First-principles data

- copper (Fm$\bar{3}$m, #225), brittle cleavage along a (111) sheet of Ge solutes occupying Cu lattice sites, 4.52 Ge per nm² or 1 per 4 primitive cells of the plane, neutral cell, cut between atomic planes 2.06 Å apart: RPBE on rescaled r2SCAN geometries (remark: the same calculation in r2SCAN missed its lab check) change in relaxed work of separation per Ge atom (bulk-to-surface segregation energy, negative if embrittling) -0.67 eV, relative change in relaxed W$_{sep}$ vs. the pure crystal -20.6 %
- transition state in the aqueous cleavage of the Si-O bond of SiH(SiH3)2-OH (a cluster model of silicon) by H3PO4, 3 further explicit waters, etchant at 1 mol/L, direct path with no adduct; at this point: Si-O forms, Si-O breaks and 3 H transfers: ωB97M-V/SMD//B3LYP-D4 Wiberg index of the scissile Si–O bond to the leaving group 0.51, q$_{IAO}$(central Si) 0.63 e, intrinsic atomic orbital (IAO) charge of the departing oxygen -0.80 e, Wiberg bond index of the forming Si–O bond 0.25
- adlayer of CH on the Si-terminated (10$\bar{1}$2) surface of NbSi$_2$, 1.53 nm² cell: r2SCAN+rVV10//rev-vdW-DF2 (remark: not checked against measurements) adsorbate formation energy averaged over the layer, 0.7 nm⁻², with chemical potentials set by CH$_4$(g) and H$_2$(g) 0.79 eV, adsorbate formation energy averaged over the layer, 2.0 nm⁻², with chemical potentials set by CH$_4$(g) and H$_2$(g) 0.81 eV, adsorbate formation energy averaged over the layer, 3.9 nm⁻², with chemical potentials set by CH$_4$(g) and H$_2$(g) 1.06 eV, adsorbate formation energy averaged over the layer, 5.9 nm⁻², with chemical potentials set by CH$_4$(g) and H$_2$(g) 1.16 eV
- Ca-doped tetragonal (P42/nmc) HfO$_2$ with Ca on 6.25% of cation sites and compensating vacancies on 3.12% of O sites, stress-free, one quasi-random Hf30Ca2O62 cell: GGA-PBEsol (remark: not checked against measurements; the tetragonal cell is distorted, and is tetragonal only on average) theoretical energy gap (counting any defect levels) 4.19 eV
- InGaZnO$_4$ with an amorphous structure, Zn atom (bonded to 4 O; 3.44 Å from the defect) at interstitial H (charge -1; as a hydroxyl; nearest metals Ga at 2.2 Å, Zn at 2.4 Å, Ga at 2.4 Å, In at 2.9 Å and Ga at 3.0 Å): r²SCAN (remark: not checked against measurements; a learned potential made the glass; metals trap two of the electrons, and in HSE06 such forms are almost never as stable as charge +1; includes a lasting rearrangement of the glass; without the cell's charged background, about 0.2 eV higher per unit of positive charge; with the core hole its sign may differ) initial-state ΔBE(Zn 1s) vs. the Zn mean in the defect-free film -0.43 eV, initial-state zinc 1s core-electron binding energy minus that of the same atom without the defect -0.10 eV
- corundum (alumina), defect pair of a H interstitial and a Cl dopant on an O site, charge +2, C1 symmetry, local vibrational mode: the 3rd highest of 3, a bend or wag of H across its bond to O: r²SCAN harmonic vibrational frequency 970 cm⁻¹, harmonic vibrational frequency with ¹⁸O substituted for ¹⁶O at an O site 0.99 Å from the defect H atom 966 cm⁻¹
- unsupported 5-cation-layer HfO$_2$ (100) slab cleaved from the tetragonal P42/nmc phase, indexed on a 3.6 × 3.6 × 5.2 Å cell, bare: r2SCAN+rVV10 (remark: not checked against measurements) specific surface energy (mean of both faces) 1.98 J/m², energy above the bulk monoclinic (P21/c) polymorph 1036.9 meV per cation, energy of the parent bulk crystal relative to the bulk monoclinic (P21/c) phase 127.8 meV per cation, magnitude of the vacuum potential step across the slab 0.00 eV
- monoclinic zirconia (P2$_1$/c, #14), Se dopant on an O site, in its lowest form at each charge: HSE (remark: not checked against measurements) Ω$_{rel}$ at q = 0 6.2 Å3, dE_f/dε for biaxial strain in the (001) plane, tension positive, q = 0 -347 meV/%, strain derivative of the defect formation energy under uniaxial tension along [100], charge state 0 -20 meV/%
- gas-phase reaction ZnEt2(PMe3) → ZnEt2 + PMe3: CCSD(T)//PBE0-D3(BJ) (remark: not checked against measurements) BDE_298 34.0 kJ/mol
- a-Si$_3$N$_4$ surface bearing 4.3 NH$_2$ groups and 4.3 NH groups per nm², reaction Mo(CO)6 → Mo(CO)5* + CO at a full inhibitor layer of butanoic acid (bound by nPrCOOH + NH2* → C4H7O2* + NH3; 4.3 per nm²), 1.16 nm² cell: rev-vdW-DF2//r2SCAN+rVV10 (remark: not checked against measurements; its edge-sharing tetrahedra may be unusually reactive; one patch of a glass that a learned potential made; the slab has a lower form) ΔE$_{TS}$ (vs. separated reactants) 2.22 eV, activation barrier relative to the adsorbed state 2.61 eV, change in transition-state energy due to the inhibitor (inhibited − uninhibited, most favorable site on each) 1.55 eV, reaction energy to the adsorbed products, relative to the separated reactants 2.19 eV, overall reaction energy, separated reactants to separated products 1.85 eV
- *CH$_3$NH$_2$ → *CH$_2$NH$_2$ + *H over Mo(321): harmonic transition-state theory on RPBE//rev-vdW-DF2 log10(k$_f$/s⁻¹) at 200 °C 4.5, log10(k$_f$/s⁻¹) at 300 °C 5.8, log10(k$_f$/s⁻¹) at 400 °C 6.7, log10(k$_{rev}$/s⁻¹) at 300 °C, per site at unit coverages 0.1, base-10 logarithm of the reactive sticking coefficient at 300 °C -4.1
- disilicon dinitride oxide (Cmc2$_1$, #36), C dopant on a N site, charge -1, atom: O with 2 Si at 1.60 to 1.65 Å, 2.8 Å from the defect: HSE06 ΔSCF on r2SCAN geometries (remark: such values missed their lab check) ΔE$_B$(O 1s) relative to the perfect crystal -1.00 eV